DFT results

- alpha-Al$_{2}$O$_{3}$ in #167, nitrogen dopant on an oxygen site, defect charge 0, electron spin 1/2, point symmetry ~C2: PBEsol on HSE06 geometries N↑ − N↓ summed over all Al atoms 0.04 electrons, N↑ − N↓ summed over all N atoms 0.74 electrons, N↑ − N↓ summed over all O atoms 0.22 electrons